First-principles data

Compound	Case	Functional	Remark	Result
vertically stacked bilayer of HfSSe over GaSe (HfSSe ordered S-Hf-Se from below) in AbbA CaB stacking	stacking written from the bottom layer up, anion sites capitalized, lattice mismatch fully accommodated by strain	r²SCAN+rVV10	not checked against measurements	total-energy difference E$_{tot}$ − E$_{tot}$(AbbA BcA) 11.91 meV per unit cell; interlayer gap Δz between the interfacial atomic planes 3.238 Å; ΔV (top vacuum − bottom vacuum) -47.0 mV; interlayer shear mode frequency in the rigid-layer approximation 10.9 cm^-1; layer-breathing mode (LBM) frequency for rigid layers 25.3 cm^-1; electron transfer between the layers (positive when the upper layer gains electrons) -0.47 ×10¹² cm⁻²
a parallel bilayer of MgBr2 on GaSe in AbbA AbC stacking	sites lettered from the bottom, anions in capitals, strained to a common lattice	optB86b-vdW	not checked against measurements; sensitive to the choice of valence shells	total-energy difference E$_{tot}$ − E$_{tot}$(AbbA BcA) 59.03 meV per unit cell; interlayer gap Δz between the interfacial atomic planes 3.850 Å